Simulation summary

SrYGe3 [Cmcm] by r2SCAN meta-GGA → E_f -0.7 eV/atom